- AgSbSeTe in P3m1, -2% biaxial strain in the (0001) plane: MACE-MPA-0 (machine-learned potential) frequency of the lowest Γ-point optical mode (negative values denote imaginary frequencies) 48.78 cm^-1
- KTl2Bi in Fm-3m: GGA-PBE D(E) averaged from about 0.2 eV below to about 0.2 eV above E$_{F}$ 0.135 states/eV per atom, mean Fermi speed 5.020 10⁵ m/s
- Sc2ReO5 in P4/n: GGA-PBEsol calculated E$_{gap}$ 0.63 eV
- Ga$_{2}$AlSb$_{3}$ in P3m1: PET-MAD-S 1.6+D3(BJ) (machine-learned potential) Voigt–Reuss–Hill shear modulus 27.39 GPa, Young's modulus (Voigt–Reuss–Hill average) 69.89 GPa, elastic stiffness constant C$_{11}$ 94.82 GPa, elastic stiffness constant C$_{12}$ 33.57 GPa, elastic stiffness constant C$_{13}$ 27.40 GPa, elastic stiffness constant C$_{33}$ 101.2 GPa